Simulation summary

At the HSE06+D3(BJ) level, an interstitial H atom close to the interface of amorphous Al2O3 with single-layer WSe2 (3.3 Å deep in the amorphous Al2O3 measured from interface #2, number of bonds: 1 to O for charge +1 e, 2 to Al for charge -1 e) (remark: one site in one model) shows a net spin moment (charge state +1) of 0.00 μB, a length of the H atom's shortest bond, to O (charge state +1) of 0.991 Å and an intrinsic atomic orbital (IAO) charge of the H atom (charge state +1) of 0.37 e. At the HSE06+D3(BJ) level, interstitial H near the interface of amorphous Al2O3 on monolayer MoS2 (0.4 Å into the monolayer MoS2 from interface 2, bonded to 1 O at charge +1, bonded to 1 Al at charge -1) (remark: one site in one model; its depth differs with its charge) shows a net spin moment (charge state +1) of 0.00 μB, a length of the H atom's shortest bond, to O (charge state +1) of 0.966 Å and an intrinsic atomic orbital (IAO) charge of the H atom (charge state +1) of 0.43 e. At the HSE level, an N vacancy near the interface of Al2SiO5 on GaN(0001) (3.5 Å into the GaN from interface 2, the N face, (000-1), of GaN against Al2SiO5, at a site bonded to 4 Ga) (remark: one site in one model) shows a net spin moment (charge state +2) of 1 μB, a shortest distance across the vacancy, Ga-Ga (charge state +2) of 3.34 Å and a largest Hirshfeld spin of one atom, on Ga (charge state +2) of 0.21 μB. According to HSE, the Al_Si defect near the polar-face SiO2/4H-SiC interface (5.9 Å into 4H-SiC from interface 1 (Si face, (0001), 4H-SiC/SiO2), site bonded to 4 C) (remark: one site in one model) has a net spin moment (charge state 0) of 1 μB, a length of the Al atom's shortest bond, to C (charge state 0) of 1.953 Å, an intrinsic atomic orbital (IAO) charge of the Al atom (charge state 0) of 0.79 e and a largest Hirshfeld spin of one atom, on C (charge state 0) of 0.31 μB. At the HSE level, a Si vacancy near the interface of SiO2 on relaxed Si0.75Ge0.25(001) (7.9 Å into the Si0.75Ge0.25 from interface 1, at a site bonded to 1 Ge + 3 Si) (remark: one site in one model) shows a net spin moment (charge state +2) of 0.00 μB and a shortest distance across the vacancy, Si-Ge (charge state +2) of 3.71 Å. At the HSE level, a Ga dangling bond (backed by two As and one O) with Si in place of the Ga near the interface of Al2O3 on Ga-terminated GaAs(001) (depth 0.7 Å in GaAs from interface 1, upper cation-terminated GaAs(001)/Al2O3 interface) (remark: one site in one model) shows a net spin moment (charge state -1) of 1 μB, a length of the Si atom's shortest bond, to As (charge state -1) of 2.407 Å, an intrinsic atomic orbital (IAO) charge of the Si atom (charge state -1) of -0.01 e and a largest Hirshfeld spin of one atom, on Si (charge state -1) of 0.54 μB. According to HSE, the in-layer Co interstitial in free-standing InSe monolayer (remark: such sites, shapes and spins missed their lab check) has a net spin moment (charge +2) of 3 μB, a distance from the Co atom to its nearest neighbour, Se (charge +2) of 2.37 Å, a Bader charge of the Co atom (charge +2) of 0.47 e, a net spin moment (charge +1) of 2 μB, a distance from the Co atom to its nearest neighbour, Se (charge +1) of 2.65 Å and a Bader charge of the Co atom (charge +1) of 0.19 e. According to HSE06+D3(BJ), a V_S–2H complex near the a-SiO2/monolayer MoS2 interface (within 1L MoS2, 1.5 Å away from interface no. 1) (remark: one site in one model) has a net spin moment (charge state 0) of 0.00 μB. According to HSE, an S atom replacing the N of an N dangling bond backed by two Si, near the Si3N4 interface on polar GaN faces (interface 2 between GaN (N face, (000-1)) and amorphous Si3N4, 2.5 Å into the Si3N4) (remark: one site in one model) has a net spin moment (charge state +2) of 0.00 μB, a length of the S atom's shortest bond, to N (charge state +2) of 1.796 Å and an intrinsic atomic orbital (IAO) charge of the S atom (charge state +2) of 0.03 e. At the HSE level, a P vacancy near the Al2O3/In-terminated InP(001) interface (8.0 Å from interface 1 toward the InP bulk, top cation-terminated (001) InP/Al2O3 boundary, bonds to 4 In) (remark: one site in one model) shows a net spin moment (charge state -1) of 0.00 μB and a shortest distance across the vacancy, In-In (charge state -1) of 3.07 Å. At the HSE level, an O vacancy with added NH near the interface of amorphous SiO2 on amorphous InGaZnO4 (z = 0.3 Å into amorphous SiO2, with z = 0 at interface 1) (remark: one site in one model) shows a net spin moment (charge state 0) of 0.00 μB. At the rev-vdW-DF2 on r2SCAN+rVV10 geometries level, one N atom on free-standing monolayer 1H-WS2 with one S vacancy in the upper face (at the transition state for passing through) (remark: a lower path may be missing) shows a net spin moment of 1 μB. At the HSE level, O-site N near the a-HfO2/a-SiO2 interface (z = 1.3 Å into a-HfO2 (z = 0 at interface 1), bonding neighbors: 3 Hf) (remark: one site in one model) shows a net spin moment (charge state +1) of 0.00 μB, a length of the N atom's shortest bond, to O (charge state +1) of 1.393 Å and an intrinsic atomic orbital (IAO) charge of the N atom (charge state +1) of -0.51 e. At the HSE06-D3(BJ) on r2SCAN+rVV10 geometries level, free-standing graphene with a 16-atom hole (four rings, fused as in pyrene) whose 10 rim atoms each carry one F (sheet supercell with 122 atoms) (remark: the spin state depends on the k-mesh) shows a net spin moment of 0.95 μB. According to HSE, a Ga dangling bond (backed by three N) with Mg in place of the Ga near the interface of Si3N4 on the polar faces of Al0.25Ga0.75N (0.6 Å into the Al0.25Ga0.75N from interface 1, the metal face, (0001), of Al0.25Ga0.75N against Si3N4) (remark: one site in one model) has a net spin moment (charge state -1) of 1 μB, a length of the Mg atom's shortest bond, to N (charge state -1) of 2.045 Å, an intrinsic atomic orbital (IAO) charge of the Mg atom (charge state -1) of 1.58 e and a largest Hirshfeld spin of one atom, on Si (charge state -1) of 0.39 μB. According to HSE, a Si dangling bond (backed by three Si, a centre of the Pb family) with added F near the interface of SiO2 on Si(001), model 2 (1.1 angstroms inside the silicon from interface 1) (remark: one site in one model) has a net spin moment (charge state 0) of 0.00 μB, a length of the F atom's shortest bond, to Si (charge state 0) of 1.614 Å and an intrinsic atomic orbital (IAO) charge of the F atom (charge state 0) of -0.54 e. According to HSE, an O vacancy with 2 N in place of 2 O beside it near the interface of Al2O3 on cation-terminated In0.5Ga0.5As(001) (depth 0.1 Å in In0.5Ga0.5As from interface 1, upper cation-terminated In0.5Ga0.5As(001)/Al2O3 interface) (remark: one site in one model) has a net spin moment (charge state +2) of 2 μB and a largest Hirshfeld spin of one atom, on N (charge state +2) of 0.80 μB. According to HSE06+D3(BJ), V_W in the near-interface region of amorphous HfO2 on a WS2 monolayer (3.1 Å into the 2D WS2 monolayer from interface 2, 6 S nearest neighbours) (remark: one site in one model; a broken-symmetry spin state) has a net spin moment (charge state +4) of 0.00 μB, a shortest distance across the vacancy, S-S (charge state +4) of 2.84 Å and a largest Hirshfeld spin of one atom, on S (charge state +4) of 0.48 μB. At the HSE level, the H interstitial near the Al2O3/4H-SiC(0001) interface (3.8 Å into a-Al2O3 from interface 2 (C-face 4H-SiC(000-1)/Al2O3), coordinated by 2 O in charge state +1, by 1 O in charge state -1) (remark: one site in one model; involves a charge that breaks a bond of the interface's own; the H stays a proton, with its electrons on the stack's own atoms) shows a net spin moment (charge state -1) of 0.00 μB, a length of the H atom's shortest bond, to O (charge state -1) of 0.988 Å and an intrinsic atomic orbital (IAO) charge of the H atom (charge state -1) of 0.38 e. At the HSE level, O-site N near the a-HfO2/a-InGa3Zn2O8 interface (distance to interface 1 = 0.6 Å, in a-InGa3Zn2O8, nearest neighbors 1 × Ga, 1 × Hf, 1 × Zn) (remark: one site in one model) shows a net spin moment (charge state 0) of 1 μB, a length of the N atom's shortest bond, to Ga (charge state 0) of 1.884 Å, an intrinsic atomic orbital (IAO) charge of the N atom (charge state 0) of -0.87 e and a largest Hirshfeld spin of one atom, on N (charge state 0) of 0.80 μB. According to HSE, a Ge dangling bond (backed by two Si and one Ge) with N in place of the Ge near the interface of SiO2 on relaxed Si0.25Ge0.75(001) (0.9 Å into the Si0.25Ge0.75 from interface 1) (remark: one site in one model) has a net spin moment (charge state -2) of 0.00 μB, a length of the N atom's shortest bond, to Si (charge state -2) of 1.636 Å and an intrinsic atomic orbital (IAO) charge of the N atom (charge state -2) of -1.15 e. At the HSE level, a single W adatom on a free-standing 2H-WSe2 monolayer biaxially strained by −2% (compressive) (remark: the same atoms are lower as another defect; such sites, shapes and spins missed their lab check) shows a net spin moment (charge +1) of 5 μB, a net spin moment (charge 0) of 6 μB and a net spin moment (charge -1) of 5 μB. At the HSE level, a Ga vacancy near the interface of a HfO2 layer on a GaN(0001) substrate (0.9 Å into GaN from interface 1, Ga-polarity (0001) face of GaN touching HfO2, 3 bonds to N and 1 to O) (remark: one site in one model) shows a net spin moment (charge state 0) of 1 μB, a shortest distance across the vacancy, N-N (charge state 0) of 1.42 Å and a largest Hirshfeld spin of one atom, on N (charge state 0) of 0.67 μB. According to HSE, C_i near the a-Al2O3/a-InGaZn4O7 interface (1.8 Å from interface 1 on the a-InGaZn4O7 side, q = +4: 3 O neighbours, q = 0: 1 O + 2 Zn neighbours) (remark: one site in one model; its depth differs with its charge) has a net spin moment (charge state +4) of 0.00 μB, a length of the C atom's shortest bond, to O (charge state +4) of 1.254 Å and an intrinsic atomic orbital (IAO) charge of the C atom (charge state +4) of 0.75 e.